At the DFT (r2SCAN) level, tetragonal Cu2MnAlSe4 (space group I-42m) shows a minimum Al–Se interatomic distance of 2.40 Å, a minimum Cu–Se interatomic distance of 2.41 Å and a minimum Mn–Se interatomic distance of 2.50 Å.
According to DFT (r2SCAN), tetragonal MgPd5Zn4 (space group P4/mmm) has a mean Bader charge on magnesium atoms of 1.57 e, a mean Bader charge on palladium atoms of -0.69 e and a mean Bader charge on zinc atoms of 0.47 e.
According to r2SCAN shifted to the HSE06 gap, orthorhombic SrCu2GeSe4 (space group Ama2) has a computed absorption onset relative to the band gap of 0.20 eV, a direct absorption edge (α = 10 μm⁻¹) of 2.41 eV, an optical absorption coefficient for vertical transitions at a wavelength of 589 nm of 3.1 per μm and a theoretical maximum power conversion efficiency of a 0.5 μm thick solar cell from direct absorption of 21.4 %.
At the r2SCAN+rVV10 level, tetragonal Rb2NaHoCl6 (space group I4/m) (remark: 4f levels left out) shows an energy above hull (E_hull) of 0.0 meV atom⁻¹ and a mass per unit volume of 3.32 g/cm^3.